## amino-functionalized HfO2(001) (monoclinic phase, μ-NH2 coverage 3.8/nm², μ-OH coverage 3.8/nm²), reaction N-H* + MoO2Cl2 → N-MoO2Cl* + HCl at a full inhibitor layer of aniline (bound by aniline + NH2* → C6H6N* + NH3; 3.8 per nm²), less one molecule per cell,, lateral cell area 1.06 nm², under 10 Pa of gas
transition-state theory on r²SCAN+rVV10 results
remark: not checked against measurements; the slab has a lower form; with estimated vibrations
Arrhenius activation energy for product desorption into the gas phase at 400 °C: 0.61 eV
log10 of the prefactor of desorption of the gaseous product in s⁻¹ at 400 °C: 15.5
log10 of the first-order rate constant for desorption of the gaseous product in s⁻¹ at 400 °C: 10.9

## non-crystalline SiO2 with 4.1 surface OH groups per square nanometer, reaction O-H* + MoO2Cl2 → O-MoO2Cl* + HCl at a full inhibitor layer of phenylphosphonic acid (bound by PhPO3H2 + OH* → PC6H6O3* + H2O; 3.4 per nm²), slab cell with a surface area of 1.45 nm²
ωB97M-V//r²SCAN+rVV10 results
remark: not checked against measurements; a surface atom is drawn up, over an unknown barrier; one patch of a glass that a learned potential made; the slab has a lower form
reaction energy with the products still adsorbed, referenced to the separated reactants: 0.56 eV
ΔE_rxn (separated reactants → separated products): 0.41 eV

## bare W(110), reaction HfCp(NMe2)3 → Hf(C5H5)(NMe2)2* + NMe2* (HfCp(NMe2)3 = (cyclopentadienyl)tris(dimethylamido)hafnium) at a full inhibitor layer of 1-octanethiol (bound by OctSH → C8H17S* + ½ H2; 6.1 per nm²), 1.48 nm² cell, gas at 10 Pa
transition-state theory on optB88-vdW//r²SCAN+rVV10 results
remark: not checked against measurements; a structure isn't fully relaxed; a surface atom is drawn up, over an unknown barrier; from a constrained structure, not a true saddle; the final products' energy is unknown; with estimated vibrations
log10 of the net rate per site in s⁻¹ at 150 °C, for this reaction in the absence of competing ones: -130.4
log10 of the net rate per site in s⁻¹ at 250 °C, for this reaction in the absence of competing ones: -106.8
log10 of the net rate per site in s⁻¹ at 350 °C, for this reaction in the absence of competing ones: -90.8

## pristine TiN(100), reaction [C6H13S]* + Mo(CO)6 → [C6H13S]Mo(CO)5* + CO at a full inhibitor layer of hexanethiol (bound by HexSH → C6H13S* + ½ H2; 5.6 per nm²), lateral cell area 1.78 nm², under 10 Pa of gas
transition-state theory on optB88-vdW//r²SCAN+rVV10 results
remark: not checked against measurements; from a constrained structure, not a true saddle; its electronic state is in doubt; with estimated vibrations
Arrhenius activation energy of the reaction from the adsorbed state at 250 °C: 5.96 eV
log10[k(250 °C)/s⁻¹] for the adsorbed precursor state reacting: -46.8

## clean copper (111) surface, reaction Ru(EtCp)2 → C14H17Ru* + H* (by C-H scission; Ru(EtCp)2 = bis(ethylcyclopentadienyl)ruthenium) at a full inhibitor layer of butanoic acid (bound by nPrCOOH → C4H7O2* + ½ H2; 6.1 per nm²), slab cell with a surface area of 1.48 nm²
r²SCAN+rVV10 results
remark: not checked against measurements; a surface atom is drawn up, over an unknown barrier; from a constrained structure, not a true saddle
ETS relative to the separated reactants: 3.85 eV
energy barrier with respect to the adsorbed state: 4.37 eV
shift of the transition-state energy by the inhibitor, inhibited less uninhibited surface, each at its best site: 3.89 eV

## bare Ru(0001), reaction HfCp(NMe2)3 → C11H22HfN3* + H* (by C-H scission; HfCp(NMe2)3 = (cyclopentadienyl)tris(dimethylamido)hafnium) at a full inhibitor layer of butyltrihydroxysilane (bound by Si(nBu)(OH)3 → SiC4H11O3* + ½ H2; 5.1 per nm²), less one molecule per cell,, 1.57 nm² cell
r²SCAN+rVV10 results
remark: an unconfirmed saddle; the reference layer relaxed to a lower form
C–H distance between the reacting atoms in the transition state: 1.91 Å
H–Ru distance between the reacting atoms in the transition state: 1.77 Å
C–Ru distance between the reacting atoms in the transition state: 3.39 Å